- a free-standing (100) film of 2 cation layers cut from body-centred tetragonal (P42/mnm) GaN, indexed on a 5.5 × 5.5 × 3.2 Å cell, bare: r2SCAN+rVV10 (remark: not checked against measurements; the k-mesh can miss a band edge) electron affinity from the bulk CBM, averaged over both surfaces 3.42 eV
- the aqueous reaction HF + In(OH)2(OGa(OH)2(H2O))(H2O) → Ga(OH)3(H2O) + InF(OH)2(H2O), undissociated molecules at 1 mol/L in pure water, no explicit solvent: r2SCAN-D4/SMD//B3LYP-D4 (remark: checked against only a few measurements; the continuum hydrates HF too weakly) Gibbs free energy change for the reaction at 25 °C -4.2 kJ mol⁻¹
- gas-phase reaction MoO2Br2 + B(OH)(OSiH3)2 → MoO2(OB(OSiH3)2)Br + HBr, second reactant: a molecular model of boron's hydroxyl; surface modeled: silica: ωB97X-D3(BJ) length of the first reactant's molybdenum–bromine bond undergoing reaction 2.38 angstrom, Mayer bond order of the first reactant's reacting molybdenum–bromine bond 1.03, Hirshfeld charge of Mo in the first reactant 0.83 e, r(H-O) for the reacting bond of reactant 2 0.96 angstrom, Mayer's bond order for the reacting hydrogen-oxygen bond in the second-listed reactant 0.91
- an isolated pair of neutral F and Ga atoms, lowest electronic state found, relative to the separate atoms: scalar-relativistic Hartree-Fock (remark: not checked against measurements) E_int at R = 1 Å 37.91 eV, E_int at R = 1.1 Å 19.67 eV, E_int at R = 1.2 Å 8.872 eV, E_int at R = 1.3 Å 2.608 eV, E_int at R = 1.4 Å -0.928 eV, E_int at R = 1.5 Å -2.833 eV
- interstitial H atom near the interface of a GeO2 layer on Ge(001), on the a-GeO2 side, 0.8 Å from interface 1, bonds to O: 1 at charge +1, 1 at charge -1: TASK (remark: one site in one model; shallow levels aren't counted; includes a wider rearrangement of the stack; the H stays a proton, with its electrons on the stack's own atoms) q(E_F = E_VBM), Ge 1 e, most stable charge state for a Fermi level at the Ge conduction-band edge -1 e
- Mo(NH3)(OH)(ad) → Mo(NH2)(OH)(ad) + H(ad) on β-Mo2N(001) (Mo/N-terminated): harmonic transition-state theory on RPBE//rev-vdW-DF2 log10 of the forward rate constant in s⁻¹ at 200 °C 5.8, log10 of the forward rate constant in s⁻¹ at 300 °C 7.0, log10 of the forward rate constant in s⁻¹ at 400 °C 7.8
- low-density amorphous InGaZnO4 (5.53 g/cm³), Ga atom (neighbours O at 1.81, 1.84, 1.89 and 1.91 Å; nearest metal Ga at 3.01 Å; 6.8 Å from the defect) at an O vacancy holding one H (charge 0; as H on metal; the missing O was bonded to 1 In and 2 Ga; nearest metals Ga at 1.6 Å, In at 2.1 Å, Ga at 2.4 Å, In at 3.5 Å and Zn at 3.5 Å): r2SCAN meta-GGA (remark: not checked against measurements; a learned potential made the glass; this method's Ga and In couplings were 30 to 70% too small in two measured radicals; the isotropic part lacks core polarization; this form is never the stable one in HSE06) isotropic component of the ⁶⁹Ga hyperfine coupling tensor 37.5 MHz, ⁶⁹Ga principal HFCC (smallest in magnitude) 34.2 MHz, ⁶⁹Ga hyperfine coupling A_yy (intermediate-magnitude principal value) 35.0 MHz, largest-magnitude principal value of the ⁶⁹Ga hyperfine tensor 43.1 MHz
- a-InGaZnO (In:Ga:Zn = 2:3:1), O atom (bonded to 1 In and 2 Ga; to 2 In and 1 Ga without the defect; 3.11 Å from the defect) at an O vacancy holding one H (charge +1; as H on metal; the missing O was bonded to 1 In, 2 Ga and 1 Zn; nearest metals Ga at 2.0 Å, Ga at 2.2 Å, Zn at 2.2 Å, In at 2.6 Å and Ga at 2.9 Å): HSE06 on r2SCAN geometries (remark: such values missed their lab check; a learned potential made the glass; includes a lasting rearrangement of the glass) oxygen-17 quadrupolar coupling C_Q 5.00 MHz